antiparallel bilayer of CdI2-type PbCl2 on InSe midway between AbbA BaC and AbbA CbA stacking, sites lettered from the bottom, anions in capitals, strained to a common lattice; HSE06-D3(BJ) on r2SCAN+rVV10 geometries (remark: not checked against measurements; sensitive to the layer spacing, which this method didn't relax); energy relative to AbbA BaC stacking: 23.42 meV per unit cell
an antiparallel bilayer of SnS2 on GaSe in AbbA AcB stacking, sites lettered from the bottom, anions in capitals, strained to a common lattice; DFT (LDA) (remark: not checked against measurements); energy relative to AbbA BaC stacking: 68.04 meV per unit cell; interlayer spacing between the facing atomic planes: 3.734 Å; electrostatic potential step (vacuum above minus below): -26.4 mV
AbbA AcB-stacked antiparallel heterobilayer of HfSe2 on GaSe, sites lettered from the bottom, anions in capitals, strained to a common lattice; r2SCAN+rVV10 (remark: not checked against measurements); energy relative to AbbA BaC stacking: 62.59 meV per unit cell; interlayer spacing between the facing atomic planes: 3.833 Å; electrostatic potential step (vacuum above minus below): -94.8 mV